DFT results

perovskite KTaO₃, carriers: electrons by HSE06 with spin-orbit coupling where it matters, at 300 K -> electron density-of-states effective mass (HSE06) 0.78 m0
SrPt₂As₂ [P2₁/c, no. 14], temperature: 600, bands: hse06, carriers: electrons, doping: 19 by phonons at Γ and the response to a field (r2SCAN) -> relative permittivity εr (static, AMSET input) 22.0, ħω_po 14 meV